Simulation summary

ScTiMn4 (space group F-43m), Hf substituting for Sc, 1 in 4 / SCAN (remark: doubtful) / electronic DOS in a window of about ±0.4 eV centered on the Fermi energy: 0.669 states/eV per atom / spin polarization near EF: 16.72 % / M_tot per cell: 14.29 μB / largest local magnetic moment (spin contribution): 1.319 μB
ScNbCo4 (space group F-43m) / HISS / electronic DOS in a window of about ±0.4 eV centered on the Fermi energy: 0.600 states/eV per atom
VW3CN3 (space group P3m1), neutral W vacancy (site 1 of 3), 32-atom cell / DFT-r2SCAN / electronic DOS in a window of about ±0.4 eV centered on the Fermi energy: 0.374 states/eV per atom
SnCuCoSc (space group F-43m, no. 216), iron replacing copper (FeCu), 1 in 8 / DFT-r2SCAN / electronic DOS in a window of about ±0.4 eV centered on the Fermi energy: 0.643 states/eV per atom
PtRh2Mg5 (space group Pbam, no. 55), neutral missing magnesium atom (VMg) (13-fold site), 32-atom cell / DFT-PBEsol / electronic DOS in a window of about ±0.4 eV centered on the Fermi energy: 0.376 states/eV per atom
InNi5P (space group P4/mmm, no. 123), arsenic replacing phosphorus (AsP), 1 in 4 / DFT-r2SCAN (remark: doubtful: the average over energy may be far from the value at the Fermi level itself, and can even change the other way) / electronic DOS in a window of about ±0.4 eV centered on the Fermi energy: 0.397 states/eV per atom
MoTiZr2C4 (space group R3m, no. 160), boron replacing carbon (BC) (next to 3 Mo and 3 Zr), 1 in 16 / DFT-PBEsol / electronic DOS in a window of about ±0.4 eV centered on the Fermi energy: 0.282 states/eV per atom
GaNiRuV (space group I-4m2, no. 119), iron replacing nickel (Fe_Ni), 1 in 8 / DFT-PBEsol / electronic DOS in a window of about ±0.4 eV centered on the Fermi energy: 0.771 states/eV per atom / spin polarization near EF: 0.15 % / M_tot per cell: 0.397 μB / largest local magnetic moment (spin contribution): 0.529 μB